Simulation summary

r2SCAN linear response gives Fe10NiO16 in C222_1, #20 a Curie-Weiss temperature by linear response of -1314 K, a mean-field Curie temperature by linear response of 1287 K and a spin-wave stiffness by linear response of 1043 meV Å².
r2SCAN linear response gives VMgO2 in R-3m, #166 a Curie-Weiss temperature by linear response of -1636 K.